First-principles data

1. 2H-MoTe2 (space group P63/mmc) with Re replacing 3.12% of the Mo atoms (4.1×10²⁰ cm⁻³), bulk layered crystal, periodic neutral dopants, undoped r2SCAN+rVV10 lattice, site symmetry mm2, no SOC: r2SCAN on r2SCAN+rVV10 geometries (remark: not checked against measurements; another form is close in energy, and other methods may prefer it) impurity scattering potential for electrons (rms matrix element times cell volume) at q = 0.89 Å⁻¹ and 0.05 eV from the conduction band edge 56 eV Å³
2. zinc-blende GaP in F-43m, Hf on Ga's site, charge -1, spin 1, about C3v symmetry, nucleus: Ga with 4 P at 2.35 to 2.36 Å, 7.73 Å from the atom with the most spin, mean of 6 alike: PBEsol on HSE06 geometries integrated spin magnetization in the atom's Voronoi volume 0.007 electrons
3. aqueous In–P oxidation reaction between H2O2 and the In(OH)2(H2O)–PH2 molecular cluster model of InP, multistep oxidation in 1 M etchant with 2 extra explicit solvent waters: LC-ωPBE-D3(BJ)/SMD//B3LYP-D4 (remark: this method missed its lab check; B3LYP-D4 and ωB97M-V disagree, so the saddle may be misplaced; the metal has fewer neighbors than in many solids, so may react far more easily than its film; the metal may hold too few waters; ωB97M-V's barriers on metals are below measured ones) overall free-energy barrier ΔG‡ (25 °C, largest climb from the reactants or any earlier minimum) 139.9 kJ/mol, log10 of the reaction rate per bond in 1/s from the Eyring equation at 25 °C with 1 M etchant -11.7
4. HfZrO4 in Pc, Sr on Hf's site next to Y on Zr's site, polar orthorhombic phase, Hf and Zr in alternate (001) planes, charge -1, atom: Sr with 8 O at 2.34 to 2.92 Å, part of the defect: r2SCAN ΔSCF (remark: such values missed their lab check, which had only other elements) Sr 3d core-level binding energy shift relative to substitutional Sr on the Hf site in charge state -2 1.21 eV, initial-state component of the Sr 3d XPS chemical shift, referenced to strontium substituting for hafnium in the -2 charge state 1.19 eV, Sr 3d XPS shift due to final-state effects (referenced to strontium substituting for hafnium in the -2 charge state) 0.02 eV
5. tantalum nitride in No. 189, Ga atom occupying a Ta lattice site, most stable of the symmetry-inequivalent sites: optB86b-vdW on r2SCAN geometries (remark: not checked against measurements; may not be converged with the cell's size) solution energy of Ga relative to bulk Ga and bulk Ta 3.14 eV
6. gallium zinc oxide (amorphous, 1 Ga per 2 Zn), O atom (bonded to 1 Ga and 2 Zn; 2.87 Å from the defect) at an O vacancy holding two H (charge 0; as two H on metals; the missing O was bonded to 1 Ga and 3 Zn; nearest metals Ga at 1.7 Å, Zn at 2.2 Å, Zn at 2.4 Å, Zn at 2.5 Å and Zn at 3.3 Å): r2SCAN (remark: such values missed their lab check; a learned potential made the glass; includes a lasting rearrangement of the glass) ¹⁷O quadrupolar coupling constant C_Q 4.70 MHz, quadrupolar asymmetry 0.32
7. wurtzite aluminum nitride in No. 186, Pt atom occupying an Al lattice site, μ_tot(q = -1) = 2 μB, μ_tot(q = -2) = 1 μB: HSE06 E(2-/-) - E_VBM 3.60 eV, E_CBM - E(2-/-) 1.99 eV
8. gas-phase ligand-exchange reaction Sn(N(CH3)2)4 + BH3 → SnH(N(CH3)2)3 + BH2N(CH3)2: ωB97M-V//ωB97X-D3(BJ) (remark: not checked against measurements) enthalpic barrier at 298 K from infinitely separated reactants along the singlet reaction path -109.8 kJ/mol
9. amorphous In-Ga oxide (In:Ga = 2:1), O atom (bonded to 3 In and 1 Ga at 1.91 to 2.27 Å), defect-free, quenched sample 5: r2SCAN with semicore states (remark: such values missed their lab check; a learned potential made the glass) ¹⁷O quadrupolar coupling constant C_Q -1.72 MHz
10. zirconium disilicide in No. 63, Ti atom occupying a Zr lattice site: RPBE on r2SCAN geometries (remark: not checked against measurements) solution energy of Ti relative to bulk Ti and bulk Zr 0.55 eV
11. Ni_6 cluster on TiN(111) with F at 100% of the next-layer N sites, lowest-energy 3D or upright configuration: r2SCAN+rVV10 (remark: an idealized termination) shortest intracluster Ni–Ni distance 2.26 Å, shortest interatomic distance to F in the surface 2.15 Å, cluster net charge from Bader analysis 0.50 e, total Hirshfeld spin moment of the cluster 7.2 μ_B, binding energy of the cluster to the surface, relative to the free cluster in the same frozen geometry (positive if bound) 0.77 eV
12. Mg substituting for Al at the Σ3 (111)[1-10] symmetric tilt grain boundary in NiAl with the CsCl structure, solute swapped for an Al atom 1.8 Å from the plane of the boundary, one per 0.57 nm² of boundary area: r2SCAN (remark: not checked against measurements) segregation energy relative to a substitutional site in bulk NiAl (negative = favorable segregation) -0.15 eV
13. amorphous In-Zn oxide (In:Zn = 2:1), O atom (bonded to 4 Zn; 2.41 Å from the defect) at interstitial H (charge -1; as a hydroxyl; nearest metals Zn at 2.5 Å, In at 2.5 Å, Zn at 2.5 Å, In at 2.9 Å and Zn at 3.1 Å): r2SCAN (remark: such values missed their lab check; a learned potential made the glass; it may ionize in a larger cell; metals trap two of the electrons, and in HSE06 such forms are almost never as stable as charge +1) ¹⁷O quadrupolar coupling constant C_Q 2.52 MHz, quadrupolar asymmetry 0.72
14. gas-phase protonolysis TS for Ru(OH)F4 + H2O → Ru(OH)2F3 + HF, reaction path with 2S+1 = 2: ωB97X-D3(BJ) (remark: spin-contaminated) r_Ru–F (breaking bond) 2.10 Å, Ru-F Mayer bond order (breaking bond) 0.45, r_H–O (breaking bond) 1.29 Å, H-O Mayer bond order (breaking bond) 0.38, r(Ru–O) for the bond being formed 1.96 Å, Mayer bond order of the developing ruthenium–oxygen bond 0.77
15. amorphous InGaZnO4 with 6.9 OH per nm², band of the antisymmetric deformation of CH3 bonded to N (4 modes per cell) at the reacting site before the step O-H* + O-SiMe2(NMe2)* → (O)2SiMe2* + HNMe2 (earlier: SiMe2(NMe2)2 binds at O-H and loses NMe2 as HNMe2), 1.2 nm² cell: rev-vdW-DF2 (remark: such values missed their lab check in r2SCAN+rVV10; one small patch, and a learned potential made the glass) intensity-weighted mean harmonic frequency 1440 cm⁻¹
16. hydroxylated (-111) face of monoclinic-phase HfO2 bearing 2.3 terminal and 2.3 bridging OH groups per square nanometer, surface Hf atom (bonded to 5 O, and to C of the adsorbate; 1.6 Å below the adsorbate-free surface's top heavy atom) beside intact adsorbed C2H2, adsorbed at an areal density of 0.76/nm²: HSE06 ΔSCF on r2SCAN+rVV10 geometries (remark: its lab check passed, but had no case like this; a bond of the surface opens; less sure for a transition metal in a compound) Hf 4f7/2 binding energy shift relative to the substrate peak -0.23 eV
17. Ir_5 cluster on the clean m-ZrO2(-111) surface, lowest-energy structure found, unreacted with the surface: r2SCAN+rVV10 (remark: this method missed its lab check) per-atom energy with the bulk metal as zero 2.49 eV, average binding energy per atom of the supported cluster, free-atom reference (positive = bound) 5.09 eV
18. GaAlSb2 in P-4m2, interstitial K, an ordered alloy: r2SCAN+rVV10 with HSE06 band edges + a hydrogenic model with r2SCAN's band mass (remark: a lower state may be missing; spin-orbit coupling matters here, and is left out) E(0/+) - E_VBM 1.08 eV, donor ionization energy (0/+) 0.01 eV
19. gallium zinc oxide (amorphous, 2 Ga per 1 Zn), O atom (bonded to 2 Ga and 1 Zn; 3.26 Å from the defect) at an O vacancy (charge 0; the missing O was bonded to 3 Ga; nearest metals Ga at 1.3 Å, Ga at 1.8 Å, Ga at 2.9 Å, Zn at 3.4 Å and Ga at 3.5 Å): r2SCAN (remark: such values missed their lab check; a learned potential made the glass; includes a lasting rearrangement of the glass) ¹⁷O quadrupolar coupling constant C_Q 5.50 MHz, quadrupolar asymmetry 0.45
20. amorphous 10:1:1 indium-gallium-zinc oxide, O atom (bonded to 3 In; 2.84 Å from the defect) at an O vacancy (charge +2; the missing O was bonded to 4 In; nearest metals In at 2.1 Å, In at 2.4 Å, In at 2.4 Å, In at 2.7 Å and In at 3.6 Å): r2SCAN (remark: not checked against measurements; a learned potential made the glass; without the cell's charged background, about 0.2 eV higher per unit of positive charge; with the core hole its sign may differ) O 1s XPS binding energy shift (initial-state approximation) referenced to the mean of all O sites in the defect-free film -0.53 eV, initial-state O 1s core-level shift (CLS) from the same atom's binding energy in the pristine structure 0.13 eV
21. HfO2 on (001)-oriented Ge, Ge dangling bond (backed by three Ge) with added F (charge 0; at the interface; nearest its centre are F at 0.9 Å, Ge at 0.9 Å and Ge at 2.7 Å) in a stack: PBEsol on HSE06 geometries (remark: atoms' shifts narrowly missed their lab check; one small model of the interface) initial-state Ge 2p binding energy shift due to the defect, for a single atom 0.9 Å from the defect centre 0.54 eV, initial-state Ge 2p binding energy shift due to the defect, for a single atom 2.7 Å from the defect centre 0.02 eV, initial-state Ge 2p binding energy shift due to the defect, for a single atom 3.0 Å from the defect centre 0.10 eV, initial-state Ge 2p binding energy shift due to the defect, for a single atom 3.1 Å from the defect centre 0.12 eV, initial-state Hf 4f binding energy shift due to the defect, for a single atom 3.3 Å from the defect centre 0.14 eV, defect-induced O 1s XPS binding energy shift in the initial-state approximation for the one atom of the lower-valued of 2 types located 3.5 Å from the center of the defect -0.09 eV
22. silver (111) surface, bare before adsorption, with 4.6 × 10¹⁴ F atoms/cm² adsorbed, 0.86 nm² slab cell: r2SCAN+rVV10 (remark: from a provisional projection) pre-modification mean ICOHP of the Ag-Ag back bonds that survive, at surface Ag that becomes bonded to 1 added F -0.62 eV, post-modification mean ICOHP of surviving Ag-Ag back bonds at surface Ag bonded to 1 added F -0.59 eV
23. Si(100)-(2×1):OH,H (1 OH + 1 H per dimer, all OH on one side of the row), reaction O-H* + O-Sn(NMe2)3* → (O)2Sn(NMe2)2* + HNMe2 (later ligand exchange; following O-H* + Sn(NMe2)4 → O-Sn(NMe2)3* + HNMe2; the grafted Sn is bonded to one O of the surface), A_cell = 1.18 nm²: transition-state theory on rev-vdW-DF2//r2SCAN+rVV10 (remark: r2SCAN+rVV10 missed its lab check on barriers; may be largely strain) log10 of the barrier-crossing rate constant (k in s⁻¹) at 100 °C 8.3, log10 of the barrier-crossing rate constant (k in s⁻¹) at 200 °C 9.1, log10 of the barrier-crossing rate constant (k in s⁻¹) at 300 °C 9.7, log10 of the barrier-crossing rate constant (k in s⁻¹) at 400 °C 10.1
24. substitutional F at the O site in a-InGaZnO with In:Ga:Zn = 1:1:4, oxygen position formerly bound to one gallium (1.82 Å) and two zinc atoms (1.89, 1.92 Å): HSE06 (remark: a learned potential made the glass; not checked against measurements; one site in one model) Fermi level, counted upwards from the conduction band minimum, at which the ion takes two electrons and parts into a neutral O vacancy and a distant ion (charge +1) 0.44 eV